Calculated properties

Calculations on the (110) face of NbPt$_2$ (space group Immm) (t$_{film}$ = 9.1 Å) with LDA yield a N(E) within ~0.2 eV of E$_F$ of 0.628 states/eV per atom. Calculations on the (11$\bar{2}$0) face of Zn$_2$SSe (space group P3m1) (t$_{film}$ = 7.7 Å) with MACE-MPA-0 (machine-learned potential) yield a specific surface energy of 0.3 J m-2. Calculations on the (0001) face of MoSn$_2$ (space group P6$_2$22) (t$_{film}$ = 7.4 Å) with optB88-vdW yield a vacuum work function of 4.4 eV. With PBEsol, we obtain for the (001) face of Ni$_3$Sn$_2$Sb$_2$ (space group C2/m) (t$_{film}$ = 5.1 Å) a specific surface energy of 0.8 J m-2.